formula	symmetry	functional	net magnetization [μB per atom]
Sc5NCl8	C2/m	r²SCAN	0.0
AsNiO6Rh	P-31c	r²SCAN+U	0.0